Relaxed structures from a DFT study of Co substituting for Al at the coincidence interface of Al3Sc(111) with N-terminated TiN(111)

They can include metastable forms and reference structures, such as a clean host or a free molecule. Learned potentials proposed many of the starting structures, and made any amorphous part.

A periodic cell (Al53CoN48Sc18Ti36, net moment 1.1 μB), relaxed in r2SCAN with the first 36 atoms held:
156
Lattice="8.6688 5.0049 0 -8.6688 5.0049 0 2.8896 -1.6683 21.8474" pbc="T T T"
Ti 1.438 -0.829 17.757
Ti -2.889 1.67 17.79
Ti -0.014 1.67 17.79
Ti 2.89 1.67 17.79
Ti 5.765 1.67 17.79
Ti -4.341 4.185 17.79
Ti -1.451 4.177 17.757
Ti 1.438 4.185 17.79
Ti 4.328 4.176 17.757
Ti 7.218 4.185 17.79
Ti 0.001 6.675 17.79
Ti 2.876 6.675 17.79
N 0.024 -0.012 19.089
N 2.853 -0.012 19.089
N -1.451 2.543 19.089
N 4.328 2.543 19.089
N -2.866 4.993 19.089
N -0.037 4.993 19.089
N 2.913 4.993 19.089
N 5.742 4.993 19.089
N 1.438 7.548 19.089
N -4.341 2.508 19.23
N 1.438 2.508 19.23
N 7.218 2.508 19.23
Al 1.438 0.788 20.223
Al -5.83 3.368 20.223
Al -2.852 3.368 20.223
Al -0.051 3.368 20.223
Al 2.928 3.368 20.223
Al 5.728 3.368 20.223
Al 8.707 3.368 20.223
Al -1.451 5.793 20.223
Al 4.328 5.793 20.223
Sc -1.451 0.84 20.412
Sc 4.328 0.84 20.412
Sc 1.438 5.845 20.412
Sc -1.454 0.845 0.831
Al 1.436 0.829 0.845
Al -5.8 3.348 0.84
Al -2.892 3.351 0.847
Al -0.02 3.35 0.845
Al 2.891 3.35 0.847
Al 5.76 3.352 0.841
Sc -4.345 5.846 0.827
Al -1.456 5.836 0.845
Sc 1.432 5.844 0.831
Al 4.325 5.838 0.846
Al -0.002 8.354 0.847
Al -2.89 1.681 3.226
Al -0.018 1.678 3.231
Al 2.882 1.674 3.215
Al -4.345 4.18 3.216
Sc -1.455 4.178 3.208
Al 1.43 4.184 3.231
Sc 4.326 4.183 3.204
Al 7.213 4.18 3.216
Al -2.901 6.679 3.215
Al -0.01 6.671 3.228
Al 2.879 6.681 3.213
Sc 1.432 9.18 3.204
Al -0.018 0.017 5.581
Sc -4.346 2.519 5.587
Sc 1.442 2.506 5.576
Al 4.316 2.514 5.581
Al -5.795 5.02 5.581
Al -2.915 5.022 5.567
Al 2.868 5.015 5.58
Al 5.78 5.031 5.574
Sc -1.462 7.515 5.588
Al 1.424 7.498 5.572
Al -1.411 2.555 5.666
Al -0.026 4.953 5.669
Al -5.762 3.343 7.939
Al 5.785 3.327 7.936
Al -2.834 3.353 7.923
Al -1.427 5.792 7.926
Al 4.318 5.873 7.942
Al -0.031 8.347 7.939
Al 1.378 0.959 7.968
Co -0.017 3.349 7.99
Al 2.755 3.34 7.965
Sc 7.2 5.848 7.963
Sc -4.352 5.856 7.956
Sc 1.431 5.863 7.963
Sc -7.23 4.185 10.213
Sc -1.425 4.164 10.194
Sc 4.322 4.176 10.213
Al -0.036 1.687 10.343
Al 1.415 4.202 10.343
Al -2.853 1.65 10.396
Al 2.932 1.649 10.402
Al -4.333 4.228 10.389
Al 7.219 4.243 10.396
Al -2.933 6.65 10.388
Al 2.83 6.648 10.395
Al 0.039 6.657 10.396
N -4.343 2.511 11.382
N 1.446 2.509 11.394
N 7.218 2.516 11.381
N -0.036 0.036 11.521
N 2.917 0.024 11.53
N -1.449 2.475 11.518
N 4.332 2.476 11.53
N -2.922 5.028 11.525
N 0.026 5.032 11.518
N 2.846 5.026 11.522
N 5.802 5.029 11.532
N 1.441 7.484 11.533
Ti 1.436 0.833 12.825
Ti -5.79 3.347 12.83
Ti -2.889 3.347 12.825
Ti -0.011 3.347 12.82
Ti 5.768 3.346 12.83
Ti 8.669 3.349 12.825
Ti 2.889 3.351 12.825
Ti -1.45 5.839 12.826
Ti 4.328 5.839 12.826
Ti -1.444 0.843 12.855
Ti 4.327 0.843 12.859
Ti 1.442 5.84 12.854
N 1.439 -0.827 14.048
N -1.45 4.178 14.046
N 4.329 4.178 14.048
N -2.9 1.678 14.06
N -0.001 1.679 14.061
N 2.877 1.679 14.062
N 5.78 1.678 14.061
N -4.339 4.171 14.062
N 1.438 4.171 14.062
N 7.219 4.171 14.062
N -0.011 6.683 14.06
N 2.889 6.683 14.062
Ti -0.006 0.006 15.308
Ti 2.885 0.006 15.309
Ti -4.34 2.508 15.308
Ti -1.451 2.51 15.307
Ti 1.439 2.509 15.304
Ti 4.329 2.509 15.308
Ti 7.218 2.51 15.309
Ti -2.895 5.012 15.304
Ti -0.006 5.012 15.307
Ti 2.884 5.012 15.309
Ti 5.773 5.012 15.305
Ti 1.438 7.514 15.304
N -1.451 0.841 16.567
N 1.439 0.848 16.552
N 4.329 0.84 16.567
N -5.78 3.339 16.553
N -2.901 3.34 16.553
N 0 3.34 16.552
N 2.878 3.339 16.553
N 5.779 3.341 16.553
N 8.658 3.339 16.553
N 1.438 5.846 16.567
N -1.451 5.852 16.552
N 4.329 5.852 16.553

A periodic cell (Al53CoN48Sc18Ti36, net moment 1 μB), relaxed in r2SCAN with the first 36 atoms held:
156
Lattice="8.6688 5.0049 0 -8.6688 5.0049 0 2.8896 -1.6683 21.8474" pbc="T T T"
Ti 1.438 -0.829 17.757
Ti -2.889 1.67 17.79
Ti -0.014 1.67 17.79
Ti 2.89 1.67 17.79
Ti 5.765 1.67 17.79
Ti -4.341 4.185 17.79
Ti -1.451 4.177 17.757
Ti 1.438 4.185 17.79
Ti 4.328 4.176 17.757
Ti 7.218 4.185 17.79
Ti 0.001 6.675 17.79
Ti 2.876 6.675 17.79
N 0.024 -0.012 19.089
N 2.853 -0.012 19.089
N -1.451 2.543 19.089
N 4.328 2.543 19.089
N -2.866 4.993 19.089
N -0.037 4.993 19.089
N 2.913 4.993 19.089
N 5.742 4.993 19.089
N 1.438 7.548 19.089
N -4.341 2.508 19.23
N 1.438 2.508 19.23
N 7.218 2.508 19.23
Al 1.438 0.788 20.223
Al -5.83 3.368 20.223
Al -2.852 3.368 20.223
Al -0.051 3.368 20.223
Al 2.928 3.368 20.223
Al 5.728 3.368 20.223
Al 8.707 3.368 20.223
Al -1.451 5.793 20.223
Al 4.328 5.793 20.223
Sc -1.451 0.84 20.412
Sc 4.328 0.84 20.412
Sc 1.438 5.845 20.412
Sc -1.453 0.841 0.826
Al 1.438 0.83 0.843
Al -5.795 3.348 0.842
Al -2.889 3.349 0.843
Al -0.017 3.35 0.839
Al 2.892 3.349 0.844
Al 5.763 3.35 0.84
Sc -4.342 5.846 0.824
Al -1.451 5.836 0.841
Sc 1.437 5.845 0.826
Al 4.327 5.835 0.841
Al 0.003 8.355 0.841
Al -2.894 1.672 3.214
Al -0.012 1.673 3.212
Al 2.888 1.673 3.216
Sc -7.231 4.178 3.199
Al -4.342 4.18 3.215
Sc -1.453 4.178 3.196
Al 1.437 4.181 3.213
Sc 4.327 4.175 3.198
Al 7.218 4.184 3.217
Al -2.899 6.679 3.214
Al -0.003 6.68 3.214
Al 2.879 6.677 3.216
Al -0.005 0.016 5.575
Al -1.453 2.503 5.57
Sc 1.433 2.513 5.583
Al 4.324 2.505 5.582
Al -5.783 5.019 5.583
Al -2.906 5.018 5.572
Al -0.002 5.016 5.57
Al 2.876 5.006 5.576
Al 5.778 5.013 5.573
Sc -1.447 7.52 5.59
Al 1.442 7.512 5.573
Sc 4.327 7.51 5.59
Al -5.771 3.331 7.942
Al -2.909 3.333 7.937
Al 0.002 3.339 7.939
Al 5.793 3.338 7.942
Al -1.449 5.864 7.937
Al -0.002 8.357 7.948
Sc -1.448 0.847 7.953
Al 1.471 0.902 7.989
Al 2.846 3.285 7.993
Sc -4.329 5.841 7.958
Sc 1.435 5.843 7.952
Al 4.324 5.841 7.95
Co 2.933 1.653 10.246
Sc 4.304 4.129 10.23
Sc -7.198 4.227 10.23
Sc -1.455 4.182 10.216
Al -0.002 1.678 10.406
Al -4.367 4.246 10.417
Al 1.44 4.176 10.406
Al 7.226 4.234 10.402
Al 2.84 6.647 10.4
Al 5.817 6.642 10.406
Al -2.965 6.671 10.416
Al 0.052 6.663 10.406
N 7.229 2.514 11.387
N 4.332 7.508 11.386
N -0.031 0.036 11.527
N -1.461 2.478 11.532
N 1.377 2.547 11.476
N -2.936 5.037 11.523
N 0.019 5.04 11.531
N 2.847 5.021 11.527
N 5.807 5.025 11.53
N 1.446 7.482 11.531
N 2.919 -0.013 11.567
N 4.367 2.492 11.568
Ti 1.463 0.851 12.787
Ti 4.308 0.853 12.836
Ti -2.898 3.348 12.83
Ti 2.889 3.316 12.784
Ti -0.031 3.358 12.842
Ti 5.787 3.356 12.84
Ti 8.675 3.35 12.834
Ti -1.455 5.845 12.831
Ti 4.33 5.834 12.835
Ti 2.881 8.332 12.84
Ti -1.444 0.851 12.864
Ti 1.434 5.836 12.864
N 1.442 -0.821 14.044
N 4.324 4.172 14.044
N -2.903 1.678 14.066
N 0.004 1.678 14.06
N 2.877 1.679 14.056
N 5.774 1.68 14.062
N -4.344 4.174 14.063
N -1.46 4.183 14.056
N 1.442 4.167 14.06
N 7.221 4.174 14.065
N -0.012 6.684 14.065
N 2.888 6.679 14.064
Ti 2.883 0.009 15.303
Ti -4.34 2.505 15.316
Ti -1.457 2.511 15.312
Ti 1.437 2.51 15.299
Ti 4.325 2.509 15.304
Ti 7.223 2.511 15.316
Ti -2.892 5.01 15.308
Ti -0.012 5.016 15.313
Ti 2.884 5.018 15.311
Ti 5.777 5.012 15.308
Ti 8.656 5.008 15.311
Ti 1.44 7.512 15.309
N -1.451 0.841 16.569
N 1.437 0.848 16.552
N 4.328 0.841 16.568
N -5.78 3.34 16.553
N -2.903 3.341 16.557
N -0.001 3.34 16.552
N 2.877 3.34 16.552
N 5.779 3.34 16.553
N 8.659 3.34 16.556
N 1.439 5.845 16.569
N -1.453 5.854 16.556
N 4.33 5.85 16.556
